First-principles data

Crystal	Symmetry	Case	measured	Method	Remark	Result
monoclinic La-Y-Ni-Zn compound LaY₂Ni₄Zn₂	No. 12	-	-	PBEsol	-	volume per atom 17.6 Å^3/atom
monoclinic HfZrCl₄Br₄	No. 3	-	-	PET-MAD-S 1.6+D3(BJ) (machine-learned potential)	-	formation energy -1.99 eV per atom
tetragonal titanium vanadium silicide (Ti₂VSi₂)	No. 127	(100) slab, 12.9-Å-thick slab	-	r2SCAN	-	density of states N(E) averaged over approximately EF ± 0.2 eV 0.578 states/eV per atom; spin polarization P close to the Fermi level -18.12 %; maximum local spin moment 1.945 Bohr magnetons
LiBaP	P-6m2	Sc substituting for Ba, 1 in 8	-	r2SCAN	-	lattice parameter a 4.360 Å; lattice constant c 4.415 Å; ⟨dNN⟩ (dopant site, 12-fold coordination) 3.220 Å; per-atom volume change ΔV/V0 -4.729 %
WRhPt	I4mm	(110) surface, 3.9 Å film	-	vdW-DF2	doubtful: it includes the strain energy of another functional's geometry	surface formation energy 1.84 J m-2
tetragonal scandium rhodium platinum boride (Sc₂Rh₄Pt₂B)	No. 139	(101) slab, 9.2-Å-thick slab	-	r2SCAN	-	E_vac − EF 4.81 eV
orthorhombic nickel germanide (Ni₅Ge₂)	No. 66	neutral Ni antisite on the Ge site, Ni-rich case, periodic cell with 28 atoms	-	HSE06	doubtful: it includes the strain energy of another functional's geometry	defect formation energy 1.42 eV
orthorhombic Na₂ZnGe₂Se₆	No. 69	Cd on the Zn site, 1 out of 4	undoped Na2ZnGe2Se6 (tetragonal): band gap = 2.36 eV	HSE12	-	calculated max. energy gap near EF 2.766 eV; calculated energy of the lowest unoccupied state relative to the highest occupied state 2.766 eV